| Crystal | Symmetry | Case | Method | Remark | Result |
|---|---|---|---|---|---|
| threefold-coordinated Si with two O and one Si neighbours and an unpaired dangling bond, near the SiO2/Si(111) interface | - | 1.4 Å into the amorphous SiO2 from interface 1, total charge 0, reaction: Si• + H2 → Si-H + H | r2SCAN meta-GGA | one path at one site in one model; the released atom ends up bonded, not free; an end point may not be fully relaxed; more than one step, with one saddle converged; the same calculation in HSE06 missed its lab check | relative energy of the transition state (zero: separated neutral dangling bond and H2 gas molecule) 0.58 eV |
| zincblende BP | F-43m | V_P, 1E20 defects/cc, defect charge +1, free-carrier scattering off | PBEsol (partly with r2SCAN force constants) + T-matrix and Boltzmann transport | the same calculation in r2SCAN missed its lab check on dopants that give free carriers; from a small supercell, whose images affect the defect strongly; a lower structure may have been missed; this charge state may not be the stable one | lattice thermal conductivity at 300 K with a boundary scattering length of 20 nm 22.8 W/(m·K); lattice thermal conductivity at 300 K with a boundary scattering length of 100 nm 44.5 W/(m·K); lattice thermal conductivity at 300 K with a boundary scattering length of 1000 nm 74.6 W/(m·K) |
| a-In–Ga–Zn–O with cation ratio In:Ga:Zn = 2:1:1 | - | In atom (bonded to 6 O at 2.14 to 2.28 Å), quenched structure 2, no defects | r2SCAN meta-GGA | such values missed their lab check, which had only other elements; a learned potential made the glass | indium-115 quadrupolar coupling C_Q 125 MHz; η (EFG) 0.88 |
| BCl3/hydroxylated m-HfO2(001), bridging OH density 7.6 nm⁻² | - | molecular adsorption, coverage 0.95 nm⁻² | r2SCAN+rVV10 | - | surface deformation energy 1.27 eV; distortion energy of the adsorbate, E_dist,ads 2.24 eV; interaction energy of the deformed adsorbate and surface -5.54 eV; ΔEc,nl on adsorption (nonlocal dispersion term) -0.42 eV; adsorption ΔZPE 0.03 eV; highest normal-mode wavenumber of the adsorbate in the harmonic approximation 1050 cm-1 |